TcC₄N₃ (R3̄c, #167) / r2SCAN / computed least direct gap: 0.26 eV
PbU₂O₄Cl₄ (P2/m, #10) / r2SCAN+rVV10 / computed least direct gap: 1.07 eV